| formula | system | method | remark | E_mix (reference: WMoSe₄ and WMoTe₄ sheets of the same type) [meV atom⁻¹] |
|---|---|---|---|---|
| ordered W₀.₅Mo₀.₅Te₁.₅Se₀.₅ | nanosheet | LAK | doubtful: it includes the strain energy of another functional's geometry | 14.84 |